Simulation summary

formula; case; theory; E_vac − E_F [eV]
TaTiSi2; (010)-oriented film, about 10 Å thick (on the ordered crystal's own axes); r2SCAN; 4.19